Simulation summary

According to vdW-DF-cx, ordered Ba0.5Sr0.5F2 (space group P4/nmm) has an average volume per atom of 17.9 Å^3/atom.